Computed values

a HfSc gate electrode on a-ZrO2 was studied in DFT (r2SCAN) (remark: a learned potential made the glass), where its work function of the parted electrode equals 3.21 eV and its unrelaxed work of separation equals 4.48 J/m². an Os3Mo gate electrode on a-HfO2 was studied in DFT (r2SCAN) (remark: a learned potential made the glass), where its work function of the parted electrode equals 4.44 eV and its unrelaxed work of separation equals 2.59 J/m². an Ir3Sc gate electrode on a-HfO2 was studied in DFT (r2SCAN) (remark: a learned potential made the glass), where its work function of the parted electrode equals 3.28 eV and its unrelaxed work of separation equals 3.61 J/m². Within DFT (r2SCAN), Al3Zn on amorphous Al2O3 (remark: a learned potential made the glass) is found to have a work function of the parted electrode of 4.12 eV and a unrelaxed work of separation of 1.55 J/m². Within DFT (r2SCAN), La3Cu on amorphous HfO2 (remark: a learned potential made the glass) is found to have a work function of the parted electrode of 2.72 eV. a LaV gate electrode on a-ZrO2 was studied in DFT (r2SCAN) (remark: a learned potential made the glass), where its work function of the parted electrode equals 2.79 eV and its unrelaxed work of separation equals 4.01 J/m². Within DFT (r2SCAN), a Cu3Al gate electrode on a-Al2O3 (remark: a learned potential made the glass) is found to have a work function of the parted electrode of 4.31 eV and a unrelaxed work of separation of 1.23 J/m². a Fe3Ta gate electrode on a-HfO2 was studied in DFT (r2SCAN) (remark: a learned potential made the glass), where its work function of the parted electrode equals 4.02 eV and its unrelaxed work of separation equals 2.95 J/m². an Al gate electrode on a-HfO2 was studied in DFT (r2SCAN) (remark: a learned potential made the glass), where its work function of the parted electrode equals 4.15 eV and its unrelaxed work of separation equals 2.01 J/m². Within DFT (r2SCAN), a Mo3Ga gate electrode on a-HfO2 (remark: a learned potential made the glass) is found to have a work function of the parted electrode of 4.13 eV and a unrelaxed work of separation of 1.69 J/m². a Pb3Al gate electrode on a-HfO2 was studied in DFT (r2SCAN) (remark: a learned potential made the glass), where its work function of the parted electrode equals 3.99 eV and its unrelaxed work of separation equals 0.838 J/m². Within DFT (r2SCAN), W3Zr on amorphous ZrO2 (remark: a learned potential made the glass) is found to have a work function of the parted electrode of 3.64 eV and a unrelaxed work of separation of 3.57 J/m². Within DFT (r2SCAN), Lu3Ta on amorphous HfO2 (remark: a learned potential made the glass) is found to have a work function of the parted electrode of 3.07 eV and a unrelaxed work of separation of 3.94 J/m². an Ir3Ru gate electrode on a-HfSiO4 was studied in DFT (r2SCAN) (remark: a learned potential made the glass), where its work function of the parted electrode equals 4.91 eV and its unrelaxed work of separation equals 0.977 J/m². Within DFT (r2SCAN), a ReW gate electrode on a-HfO2 (remark: a learned potential made the glass) is found to have a work function of the parted electrode of 4.39 eV and a unrelaxed work of separation of 3.17 J/m². Within DFT (r2SCAN), an AlNb gate electrode on a-ZrO2 (remark: a learned potential made the glass) is found to have a work function of the parted electrode of 4.12 eV and a unrelaxed work of separation of 2.41 J/m².